## ZrRu(100)/TiN(100)
r2SCAN+rVV10 results
interfacial work of separation: 2.94 J m-2
shortest nearest-neighbour distance across the interface: 2.14 Å
ΔΦ (ZrRu relative to TiN): 1.31 eV

## AlGaN$_{2}$(010)/hexagonal Co(10$\bar{1}$1)
r2SCAN+rVV10 results
remark: this method missed its lab check
film's static dielectric constant along the surface normal: 8.77

## SrSn(111)/CdZnTe$_{2}$(100) [zincblende (110)]
r2SCAN+rVV10 results
shortest nearest-neighbour distance across the interface: 2.79 Å
interface dipole potential: -1.29 eV

## A15 W(110)/AuI(001)
r2SCAN+rVV10 results
shortest nearest-neighbour distance across the interface: 2.66 Å
interface dipole potential: -0.28 eV

## Sm on a Ga$_{2}$AsSb(001) substrate
r2SCAN with HSE06 band edges results
remark: this method failed a lab check: a barrier's change between two contacts on one III–V crystal; this method failed a lab check: a barrier's change between two nitrides or other such compounds on Si or Ge; 4f levels left out
Schottky barrier Φ$_{n}$: -0.29 eV
Schottky barrier Φ$_{p}$: 0.70 eV

## Te in place of Si at the interface of TiN(001) on Si(001), 1.35×10¹⁴ per cm²
hybrid DFT (HSE06) results
remark: a coarse k-mesh; a lone dopant may differ; an idealized interface; the same calculation in r2SCAN failed its lab check
n-SBH shift relative to the undoped interface: 0.03 eV

## I4/mmm Mn2Au(001) on P-3m1 SnSe2(0001)
r2SCAN+rVV10 with HSE06 band edges results
remark: this method failed a lab check: a barrier's change between two metals on one substrate
Schottky barrier Φ$_{n}$: 0.43 eV
Schottky barrier Φ$_{p}$: 0.84 eV

## 1L ZrS$_{2}$ contacted by Sb(01$\bar{1}$2)
r2SCAN+rVV10 with HSE06 band edges results
remark: this method failed a lab check: a barrier's change between two contacts, against spectra
Schottky barrier Φ$_{n}$: 0.267 eV
Schottky barrier Φ$_{p}$: 1.719 eV

## NiAl(110) deposited on Al$_{2}$O$_{3}$(0001) (corundum structure)
r2SCAN+rVV10 results
separation between the metal and substrate slabs: 1.94 Å

## monolayer MoSi2N4 on Ag(111)
r2SCAN+rVV10 results
unrelaxed work of adhesion: 0.460 J m-2
sheet-to-surface distance: 3.04 Å
contact work function: 4.562 eV
change in E$_{vac}$ after adding the 2D layer: -0.985 eV

## Al on an AlSb(001) substrate
r2SCAN with HSE06 band edges results
remark: this method failed a lab check: a barrier's change between two contacts on one III–V crystal; this method failed a lab check: a barrier's change between two nitrides or other such compounds on Si or Ge
Schottky barrier Φ$_{n}$: 0.95 eV
Schottky barrier Φ$_{p}$: 0.62 eV

## ZrPt$_{3}$ on a c-BN(001) substrate
DFT (r2SCAN) results
interfacial energy σ: 3.96 J m-2